Computed values

compound  space group  case  method  result
orthorhombic MoP2  Cmc21, no. 36  -  DFT-PBEsol  average DOS within approximately ±0.4 eV of the Fermi level 0.172 states/eV per atom
rhombohedral Sc2SnAs  R-3m, no. 166  point defect Lu_Sc, 1 out of 14  DFT-PBEsol  average DOS within approximately ±0.4 eV of the Fermi level 0.368 states/eV per atom
Fe13Ge3  Pm-3m  -  DFT (LDA)  average DOS within approximately ±0.4 eV of the Fermi level 1.093 states/eV per atom; spin polarization near the Fermi level 10.44 %; largest on-site spin moment 2.351 μ_B
monoclinic Ta2NbW3  C2/m, no. 12  point defect Mo_Ta (site 2 of 3), 1 out of 12  r²SCAN+SOC  average DOS within approximately ±0.4 eV of the Fermi level 0.675 states/eV per atom
Ta4NbV3C8  Pmm2  -  hybrid DFT (HSE06)  average DOS within approximately ±0.4 eV of the Fermi level 0.306 states/eV per atom
L21 UNi2In  -  point defect La_U, 1 out of 8  DFT-PBEsol  average DOS within approximately ±0.4 eV of the Fermi level 1.586 states/eV per atom; spin polarization near the Fermi level 5.10 %; net μ_spin per cell 0.947 μ_B; largest on-site spin moment 0.738 μ_B
tetragonal Ca2Ni3ZnSi4  P-4m2, no. 115  neutral point defect V_Si (site 1 of 3), 30 atoms per supercell  DFT (r2SCAN)  average DOS within approximately ±0.4 eV of the Fermi level 0.473 states/eV per atom
monoclinic La2PtSi2  C2/m, no. 12  neutral point defect V_Pt, 30 atoms per supercell  DFT (r2SCAN)  average DOS within approximately ±0.4 eV of the Fermi level 0.617 states/eV per atom
Ba2Pt3CuGe4  C222  Ni substituting for Pt (4-fold site), 1 in 9  hybrid DFT (HSE06)  average DOS within approximately ±0.4 eV of the Fermi level 0.392 states/eV per atom
rhombohedral Pt5Pd3  R-3m, no. 166  point defect Au_Pd, 1 out of 12  DFT-PBEsol  average DOS within approximately ±0.4 eV of the Fermi level 1.546 states/eV per atom
rhombohedral TiV2NiSi2  R-3m, no. 166  -  hybrid DFT (HSE06)  average DOS within approximately ±0.4 eV of the Fermi level 0.530 states/eV per atom
rhombohedral La2PtSe  R-3m, no. 166  point defect Cl_Se, 1 out of 7  r²SCAN+SOC  average DOS within approximately ±0.4 eV of the Fermi level 0.672 states/eV per atom